Simulation summary

Calculations on I substituting for Te (site 2 of 2) in a sheet of Mo5S7SeTe2 (16.7% I) with WC (remark: doubtful) yield an electron affinity χ of 4.3 eV.
Calculations on Sc5RbTe2Se6 [Cm] with DFT-PBEsol yield a directionally averaged hole effective mass (harmonic mean) of 0.259 m_e and a mixing enthalpy with respect to C2/m RbSc5Te8 and C2/m RbSc5Se8 of 12.34 meV atom⁻¹.
With DFT-PBEsol, we obtain for ordered LaTe0.25Se0.5S1.25 [P1] a volume per atom of 24 Å³/atom.
With hybrid DFT (HSE06), we obtain for the palladium platinum sulfide PdPtS4 [Fdd2] a density of electronic states g(E) within roughly 0.4 eV on either side of the Fermi level of 0.355 states/eV per atom.
With AM05, we obtain for Ta2CrFe3 [R-3m] a density of electronic states g(E) within roughly 0.4 eV on either side of the Fermi level of 1.322 states/eV per atom, a spin polarization P close to the Fermi level of -9.12 % and a highest spin magnetic moment among all atomic sites of 0.446 Bohr magnetons.
With HISS, we obtain for the potassium phosphide KP [P2_12_12_1] a calculated energy band gap of 2.0 eV.
Calculations on Cd substituting for Zr in ZrSi2 [C2/c] (1 in 10) with hybrid DFT (HSE06) yield a density of electronic states g(E) within roughly 0.4 eV on either side of the Fermi level of 0.177 states/eV per atom.
With hybrid DFT (HSE06), we obtain for the (100) facet of intermetallic Ag8Sn3 [C2/m] (9.1 Å film) (remark: doubtful) a density of electronic states g(E) within roughly 0.2 eV on either side of the Fermi level of 0.299 states/eV per atom.
Calculations on a v_Sn[0] center (site 1 of 3) in ordered Sn0.1875Si0.8125 [Cm] (48-atom cell, Si-rich) with optPBE-vdW (remark: doubtful: it includes the strain energy of another functional's geometry) yield a defect formation enthalpy ΔH_f of 2.1 eV.
With PET-MAD-S 1.6 (machine-learned potential), we obtain for an I_Te center in Sr2TeH2 [I4/mmm] (1 in 9) a ΔE_sub of 0.1 eV.
With DFT-PBEsol, we obtain for the (111) facet of rubidium tantalum chloride Rb2TaCl6 [Fm-3m] (11.5 Å film) a density of electronic states g(E) within roughly 0.2 eV on either side of the Fermi level of 1.075 states/eV per atom.
With DFT (r2SCAN), we obtain for a v_Ta[0] center (site 2 of 2) in chromium titanium tantalum carbide CrTiTaC3 [Cm] (24-atom cell) a density of electronic states g(E) within roughly 0.4 eV on either side of the Fermi level of 0.362 states/eV per atom, a spin polarization P close to the Fermi level of 4.18 %, a net spin magnetization integrated over the cell of 0.438 Bohr magnetons and a highest spin magnetic moment among all atomic sites of 1.869 Bohr magnetons.
Calculations on Hf3P [Cmcm] with DFT-PBEsol (remark: without LO-TO splitting) yield a highest optical phonon frequency at Γ of 329 1/cm.
Calculations on the (010) facet of molybdenum cobalt nickel silicide MoCoNi2Si5 [Imm2] (5.7 Å film) with optPBE-vdW (remark: doubtful: it includes the strain energy of another functional's geometry) yield a surface energy σ of 1.6 J/m².
With hybrid DFT (HSE06), we obtain for intermetallic Pd4Ag [Immm] a density of electronic states g(E) within roughly 0.2 eV on either side of the Fermi level of 1.018 states/eV per atom.
With GAM, we obtain for the (11-20) facet of CaRbCO3F [P-6m2] (10.2 Å film) an electron affinity χ of 1.5 eV.
Calculations on the (0001) facet of nickel tin antimonide NiSnSb [R-3m] (7.0 Å film) with hybrid DFT (HSE06) yield a work function Φ of 4.4 eV.
Calculations on CdPb4STe4 [P-1] with DFT (LDA) (remark: doubtful: the k-points may have missed a band edge, or a crossing of bands) yield a calculated largest E_g near the Fermi energy of 0.555 eV and a calculated E_gap (HOMO-LUMO) of 0.555 eV.
With DFT (r2SCAN), we obtain for intermetallic Cu7Zn2 [P-62m] a formation enthalpy of 0.0 eV atom⁻¹.
With DFT-PBEsol, we obtain for a v_Al[0] center in intermetallic Ti2RuAl3 [P6_3/mmc] (36-atom cell) a density of electronic states g(E) within roughly 0.4 eV on either side of the Fermi level of 0.960 states/eV per atom.
With DFT (r2SCAN), we obtain for intermetallic LaYAu4 [P4/mmm] a volume per atom of 22 Å³/atom.
Calculations on CoPt3Cu3 [R3m] with DFT (LDA) (remark: doubtful: it includes the strain energy of another functional's geometry) yield a formation enthalpy of 0.1 eV atom⁻¹.
Calculations on the manganese aluminum silicide Mn3Al9Si [P6_3/mmc] with DFT-PBEsol (remark: doubtful: the moment doesn't fit the electron count, so bands are partly filled on this k-mesh) yield a highest spin magnetic moment among all atomic sites of 0.925 Bohr magnetons.
Calculations on a two-dimensional structure of indium gallium selenide InGaSe3 [P2_1/m] (4 layers) with HSE06+D3(BJ) yield an electron affinity χ of 4.8 eV.